{"formula": "gaseous Cu(hfac)(CNMe)", "case": "CNMe: methyl isocyanide, hfac: hexafluoroacetylacetonato", "xc": "PBE0-D3(BJ)", "Cu-O bond length (central atom to ligand) [Å]": 1.970, "Cu-C bond length (central atom to ligand) [Å]": 1.798, "IAO charge on the central Cu [e]": 0.77, "QTAIM charge on the central Cu [e]": 0.74}
{"formula": "HfNiAl", "sg": "P-62m, #189", "case": "r2SCAN structure", "xc": "r2SCAN", "product of bulk resistivity and electron mean free path for current along a, with constant mean free path [×10⁻¹⁶ Ω m²]": 104, "c-axis ρ₀λ figure of merit in the constant-mean-free-path approximation [×10⁻¹⁶ Ω m²]": 8.83, "ρλ (constant λ, from direction-averaged σ) [×10⁻¹⁶ Ω m²]": 22.7}
{"formula": "Cu_i in amorphous CaMgSi2O6", "case": "charge 0, mean over cells' lowest sites", "xc": "PBEsol on r2SCAN geometries", "remark": "not checked against measurements; a learned potential made the glass", "heat of solution relative to bulk Cu [eV]": 2.87, "solution energy with a gas-phase Cu atom as reference [eV]": -1.21}
{"formula": "OH⁺ + Lu(OH)2 + 2e⁻ fragmentation channel of gas-phase Lu(OH)3 under electron impact", "xc": "CCSD(T)//ωB97X-D3(BJ)", "remark": "not checked against measurements", "reaction threshold energy from thermochemistry at 0 K [eV]": 18.09}
{"formula": "amorphous In-Ga mixed oxide with a molar In-to-Ga ratio of 1:1", "case": "In atom (bonded to 6 O at 2.08 to 2.31 Å), defect-free, quenched sample 3", "xc": "r2SCAN with semicore states", "remark": "such values missed their lab check, which had only other elements; a learned potential made the glass", "¹¹⁵In quadrupolar coupling constant C_Q [MHz]": -152}
{"formula": "ZrCp2Me2 adsorbed on α-cristobalite SiO2(101) with 4.9 single silanols per nm²", "case": "coverage 0.61 per nm², intact", "xc": "r2SCAN+rVV10", "minimum nonbonded C(ads)···H(surf) distance [Å]": 2.40, "largest-magnitude change in Zr-C bond length on adsorption (signed) [Å]": 0.013}
{"formula": "W (110), bare", "case": "reaction Hf(NEtMe)4 → Hf(NEtMe)3* + NEtMe* (Hf(NEtMe)4 = tetrakis(ethylmethylamido)hafnium), 1.13 nm² cell", "xc": "optB88-vdW//r2SCAN+rVV10", "remark": "r2SCAN+rVV10 missed its lab check on barriers; crowded by its periodic images", "Ea from the adsorbed state [eV]": 0.52, "transition-state energy referenced to the reactants at infinite separation [eV]": -2.68}
{"formula": "amorphous InGaZnO4 of low density (4.75 g/cm³)", "case": "O atom (bonded to 1 In and 2 Zn; 3.35 Å from the defect) at interstitial H (charge +1; as a hydroxyl; nearest metals Ga at 2.4 Å, Zn at 2.5 Å, Zn at 2.7 Å, Zn at 2.7 Å and Zn at 3.2 Å)", "xc": "LAK on r2SCAN geometries", "remark": "such values missed their lab check; a learned potential made the glass", "¹⁷O quadrupolar coupling constant C_Q [MHz]": 4.35}
{"formula": "HfI4 on clean Si(100)-p(2×2) with buckled dimers", "case": "coverage 0.85 per nm², intact", "xc": "HSE06-D3//r2SCAN+rVV10", "remark": "the same calculation in r2SCAN+rVV10 missed its lab check", "electronic adsorption energy ΔE_ads, exothermic negative [eV]": -2.80}
{"formula": "monoclinic HfO2", "sg": "P21/c", "case": "Zr on Hf's site, charge -1, spin 1/2, about C1 symmetry, nucleus: Hf with 7 O at 2.05 to 2.25 Å, 3.57 Å from the atom with the most spin", "xc": "r2SCAN on HSE06 geometries", "N↑ − N↓ in the atom's Voronoi cell [electrons]": 0.014}
{"formula": "amorphous In-Ga-Zn oxide (In:Ga:Zn = 3:1:1)", "case": "O atom (bonded to 4 In; 3.77 Å from the defect) at interstitial H (charge +1; as a hydroxyl; nearest metals Ga at 2.5 Å, Zn at 2.6 Å, In at 2.7 Å, In at 2.9 Å and In at 3.1 Å)", "xc": "HSE06 on r2SCAN geometries", "remark": "such values missed their lab check; a learned potential made the glass", "¹⁷O quadrupolar coupling constant C_Q [MHz]": -2.30}
{"formula": "a-InGaZnO (In:Ga:Zn = 2:1:3)", "case": "Zn atom (bonded to 5 O; 3.56 Å from the defect) at an O vacancy holding one H (charge +1; as H on metal; the missing O was bonded to 2 In and 2 Zn; nearest metals In at 1.9 Å, Zn at 1.9 Å, In at 2.4 Å, Zn at 2.4 Å and Zn at 3.7 Å)", "xc": "HSE06 on r2SCAN geometries", "remark": "such values missed their lab check; a learned potential made the glass", "⁶⁷Zn NQCC (C_Q) [MHz]": 14.3}
{"formula": "CoCl2(10-14) with one added CoCl2 unit", "case": "reaction Co(TMEDA)* + 2 Cl* → CoCl2(TMEDA)(g) (TMEDA = tetramethylethylenediamine) at the added Co atom (originally bonded to 4 Cl), 1.49 nm² cell", "xc": "rev-vdW-DF2//r2SCAN+rVV10", "remark": "not checked against measurements", "etch product desorption energy [eV]": 1.53}
{"formula": "single gas-phase pair of neutral Hg atoms", "case": "lowest electronic state found, relative to the separate atoms", "xc": "scalar-relativistic PBE0", "remark": "not checked against measurements", "pair potential V(r) at r = 1.6 Å [eV]": 33.55, "pair potential V(r) at r = 1.8 Å [eV]": 14.64, "pair potential V(r) at r = 2 Å [eV]": 6.364, "pair potential V(r) at r = 2.2 Å [eV]": 2.746, "pair potential V(r) at r = 2.4 Å [eV]": 1.169, "pair potential V(r) at r = 2.6 Å [eV]": 0.480}
{"formula": "Ge(110), with one H on each top Ge atom", "case": "etch step (*Ge)(*GeH)2GeF + HF(g) → (*Ge)(*GeH)GeF2 + *GeH2 (HF breaking the Ge-Ge chain bond), 1.36 nm² cell", "xc": "r2SCAN+rVV10", "remark": "its k-points omit Γ, so the gap may be too wide", "E_HOMO (slab, before reaction, vs. vacuum) [eV]": -5.18, "LUMO level of the slab before the etch step (E_vac = 0) [eV]": -3.05}
{"formula": "loss of one H atom from adsorbed CH3CH2CH2 to the surface, forming CH3CHCH2* and H*, on Si-terminated TiSi2 (C54) (111)", "xc": "harmonic transition-state theory on rev-vdW-DF2", "remark": "this method missed its lab check on barriers", "log10(k1/s⁻¹), forward step, T = 200 °C": 0.8, "log10(k1/s⁻¹), forward step, T = 300 °C": 2.9, "log10(k1/s⁻¹), forward step, T = 400 °C": 4.5, "log10 of the reverse rate coefficient in s⁻¹ per surface site at 300 °C, for unit coverages of the reacting species": 6.4}
{"formula": "adsorbed HCl on NiAl(110) (mixed Al/Ni termination, O precoverage 8.5 nm⁻²)", "case": "0.94 nm² cell", "xc": "r2SCAN+rVV10//rev-vdW-DF2", "remark": "the same calculation in rev-vdW-DF2 missed its lab check on clean surfaces", "adsorbate binding energy (negative = attractive) [eV]": -0.30, "shift in adsorption energy vs. the clean surface (positive if weaker) [eV]": -0.06}
{"formula": "(2×1)-reconstructed Si0.5Ge0.5(100) surface with each dimer atom terminated by one hydrogen atom", "case": "etch step (*Ge)(*Si)Si(OH)2 + H2O(g) → (*Si)Si(OH)3 + *GeH (H2O breaking the Si-Ge back bond; once the site has reacted with 1 H2O), at the Si that starts bonded to O at 1.64, O at 1.65, Si at 2.36 and Ge at 2.40 Å, whose 2.40 Å bond breaks, 1.22 nm² cell", "xc": "RPBE//r2SCAN+rVV10", "remark": "not checked against measurements; one random arrangement of the alloy", "pre-reaction adsorption energy (negative = favorable) [eV]": -0.20, "E_rxn (product minus isolated reactants) [eV]": -0.06}
{"formula": "amorphous phase of MgSiO3", "case": "reaction Si-O + H2O → Si-OH + H-O of one molecule with one Si-O bond, at one 1.6 Å bond picked for a low transition state, with the attacked Si bonded to 4 O, and the leaving O to 1 Si and 3 Mg at angles of 116°, 118° and 139° to the bond", "xc": "transition-state theory on r2SCAN+rVV10", "remark": "not checked against measurements; a learned potential made the glass; other bonds change too; the search is unsure in glasses with a metal; rough, as the saddle's unstable mode wasn't resolved; the attacked bond doesn't fully break; counted from a lower form of the glass; no tunnelling or back reaction", "log10 of the reaction rate per bond in s⁻¹ at 400 °C, in equilibrium with the gas at 1 bar": 3.8, "log10 of the reaction rate per bond in s⁻¹ at 900 °C, in equilibrium with the gas at 1 bar": 4.6}
{"formula": "wurtzite Zn0.67Mg0.33O with Y on 12.5% of the cation sites and compensating vacancies on 6.25% of the cation sites", "case": "stress-free, one quasi-random Zn23Mg16Y6O48 cell", "xc": "r2SCAN+rVV10", "remark": "not checked against measurements", "piezoelectric coupling coefficient kt^2 [%]": 14.6}
{"formula": "Sc(N(CH3)2)3 adsorbed on Sc/Si-terminated ScSi(010) (axes c < a < b)", "xc": "rev-vdW-DF2", "remark": "the program warned about an electronic state", "adsorption zero-point energy difference, adsorbed minus free state [eV]": 0.01, "q_Bader(ads) [e]": -0.63, "ΔΦ_ads at an area of 1.6 nm² per adsorbate [eV]": -0.34, "highest harmonic vibrational frequency of the adsorbate [cm-1]": 3038}
{"formula": "β-Si3N4", "sg": "P63/m", "case": "Hg on Si's site, net spin 1 μB at charge -3 and 0 μB at charge -4", "xc": "DD-r2SCAN", "remark": "it has rearranged away from the named sites; one charge is never the lowest (negative U); an unsure charge correction", "transition level (3−/4−) above Ev [eV]": 5.52, "transition level (3−/4−) below Ec [eV]": 1.44}
{"formula": "the reaction Ir(EtCp)(cod)* → Ir(cyclo[CCH2CH2CHCHCH2CH2CH])(EtCp)* + H* on Ir(211)", "case": "cod: 1,5-cyclooctadiene", "xc": "rev-vdW-DF2", "remark": "this method missed its lab check", "activation energy (Ea) relative to the adsorbed reactant state [eV]": 0.26, "energy of the activated complex relative to the reactant in the gas phase [eV]": -4.09}
{"formula": "interstitial H near the interface of amorphous SiO2 on amorphous InGaZnO4 (model 2)", "case": "5.0 Å into the amorphous SiO2 from interface 2, bonded to 1 O at charge +1, bonded to 1 Si at charge -1, Fermi level at the VBM of amorphous InGaZnO4, against H2 molecules", "xc": "HSE06", "remark": "one site in one model; not checked against measurements", "E_form(q = +1) [eV]": -2.26, "E_form(q = 0) [eV]": 3.02, "E_form(q = -1) [eV]": 4.84}